Computed values

Within DFT (PBEsol), a (010)-oriented surface of W3Re (Immm) (film 4.4 angstroms in thickness) is found to have a density of states within about 0.2 eV of the Fermi level of 0.852 states/eV per atom.
Within DFT (PBE), Nb2GeSe (Imm2) is found to have a lattice constant a of 3.430 Å, a lattice constant b of 3.554 Å, a lattice constant c of 11.68 Å, a density of 7.871 g/cm³, a mean distance to the nearest neighbour of 2.632 Å and a mean distance from Nb to its 6 nearest neighbours of 2.642 Å.
The (0001) surface of Sc2O3 (P-3m1) (11.1 Å film) was studied in DFT (PBE) (remark: doubtful: it includes the strain energy of another functional's geometry), where its surface energy equals 0.4 J/m2.
The (11-20) surface of Si2CGe (R3m) (5.3 Å film) was studied in DFT (PBE), where its work function equals 5.0 eV.
A (100)-oriented surface of TaWN2 (Imm2) (film 5.8 angstroms in thickness) was studied in DFT (r2SCAN), where its work function equals 4.6 eV.
Within DFT (PBE), a nanosheet of GaTe is found to have a lattice constant a of 4.137 Å, a lattice constant b of 23.91 Å, a mean distance to the nearest neighbour of 2.581 Å, a height between the outermost atoms of 5.463 Å and a mean distance from Te to its 3 nearest neighbours of 2.704 Å.
KRbZrF6 (P-3m1) was studied in PET-MAD-S 1.6 (machine-learned potential), where its elastic constant C44 equals 15.53 GPa, its highest zone-centre vibration of the computed cell equals 572.9 cm⁻¹, its Poisson's ratio (Hill average) equals 0.269, its longitudinal speed of sound in a polycrystal equals 3.720 km/s, its transverse speed of sound in a polycrystal equals 2.093 km/s and its elastic Debye temperature equals 272.5 K.
Tl2TiF6 (P-3m1) was studied in PET-MAD-S 1.6 (machine-learned potential), where its volume equals 16 Å³/atom.
Within r²SCAN+D3(BJ)-ATM, a neutral Ca vacancy (11-fold site) in Ca3GeO (Imma) (30-atom cell, from the pure elements) (remark: doubtful: it includes the strain energy of another functional's geometry) is found to have a defect formation energy of 2.5 eV.
Within PET-OMAD-S (machine-learned potential), a (110)-oriented surface of β-MoGe2 (film 11.8 angstroms in thickness) is found to have a surface energy of 1.6 J/m2.
Within DFT (r2SCAN), a (110)-oriented surface of Mg2AgZn (Fm-3m) (film 14.1 angstroms in thickness) is found to have a surface energy of 0.9 J/m2.
Y2ZnS4 (Fd-3m) was studied in DFT (PBEsol), where its energy of formation equals -1.7 eV/atom.